Computed values

Formula	System	Method	Remark	min. Si-Ge bond distance [Å]	Longest Si–Ge bond [Å]	Si–O bond length to the adsorbate [Å]
(100) surface of Si0.5Ge0.5 with each dimer capped by OH at silicon and H at germanium, the groups alternating sides along the row	surface Si atom (bonded to 3 Ge, and to O of the adsorbate; 2.7 Å below the adsorbate-free surface's top heavy atom) beside reacted N2O (split into N2 (with no bond to the surface) and O (on Si)), adsorbate coverage of 0.82 per nm²	r²SCAN+rVV10	one random arrangement of the alloy; other products may be lower	2.37	2.40	1.65